First-principles data

formula  space group  case  method  lowest zone-center optical phonon frequency (negative if imaginary) [cm-1]
WAl5  R32  uniaxial [1-100] strain of +2.4%  GGA-PBEsol  145.2